an Ag8 In2 Sn1(51-1) slab (C2/m) (slab: large) was studied in BEEF-vdW, on RPBE's structures (remark: relaxed again to a volume 8% larger than its try's), where its H₂O adsorption energy (BEEF-vdW) equals -0.15 eV, its NH₃ adsorption energy (BEEF-vdW) equals -0.29 eV and its BEEF-vdW adsorption energy difference (H₂O minus NH₃) equals 0.137 eV.
Within BEEF-vdW, on RPBE's structures, a Cu2 Ge2 Sr1(103) slab (I4/mmm) (slab: large) is found to have a H₂O adsorption energy (BEEF-vdW) of -0.59 eV, a NH₃ adsorption energy (BEEF-vdW) of -0.69 eV and a BEEF-vdW adsorption energy difference (H₂O minus NH₃) of 0.105 eV.